First-principles data

r2SCAN predicts that the (10-10) surface of La3NiInS7 [P63] has a ΔE_ads of undissociated H2 at the r²SCAN level of -0.13 eV.